| crystal | system | method | length of the Si–H bond to the leaving group [Å] | magnitude of the imaginary vibrational frequency [cm⁻¹] |
|---|---|---|---|---|
| second transition state in the aqueous cleavage of the Si-H bond of Si(OH)3-H by water (helped by H3PO4) | 3 further explicit waters, etchant at 1 mol/L, associative path; at this point: Si-H breaks and 4 H transfers | B3LYP-D4/C-PCM | 1.737 | 963 |